DFT results

Q: What does RPBE give for monoclinic Ca₂Pt₉Ge₃(100) [C2/c] (remark: on (100), next to Ca and Ge)?
A: The RPBE activation energy for O₂* dissociation is 0.118 eV and the RPBE transition-state energy for O₂ dissociation is -1.21 eV.

Q: What does RPBE give for orthorhombic RhBi₃(001) [Pnma] (remark: on (001), next to Bi)?
A: The RPBE activation energy for O₂* dissociation is 0.39 eV and the RPBE dissociative adsorption energy of O₂ (adjacent fragments) is -2.53 eV.

Q: What does RPBE give for rhombohedral Fe₂Ir₃(0001) [R3̄m] (remark: on (0001), next to Ir)?
A: The RPBE activation energy for O₂* dissociation is 0.23 eV and the RPBE dissociative adsorption energy of O₂ (adjacent fragments) is -0.46 eV.

Task: estimate the RPBE result for the (010) surface of Ag3CdIn [P21/m] (remark: on (010), next to Ag, Cd and In).
Answer: RPBE activation energy for O₂* dissociation 0.30 eV, RPBE transition-state energy for O₂ dissociation -0.04 eV and RPBE dissociative adsorption energy of O₂ (adjacent fragments) -2.02 eV

Q: What does RPBE give for monoclinic Ag₈Zn₂Ga(112) [C2/m] (remark: on (112), next to Ag, Ga and Zn)?
A: The RPBE activation energy for O₂* dissociation is 0.17 eV and the RPBE dissociative adsorption energy of O₂ (adjacent fragments) is -2.47 eV.

Task: estimate the RPBE result for orthorhombic MgAg₆Zn₆(001) [Immm] (remark: on the MgAg4 side of (001), next to Ag and Mg).
Answer: RPBE activation energy for O₂* dissociation 0.13 eV, RPBE dissociative adsorption energy of O₂ (adjacent fragments) -3.19 eV and RPBE transition-state energy for O₂ dissociation -0.99 eV

Task: estimate the RPBE result for B1 NbC(100) (remark: on (100), next to Nb).
Answer: RPBE activation energy for O₂* dissociation 0.28 eV and RPBE transition-state energy for O₂ dissociation -1.36 eV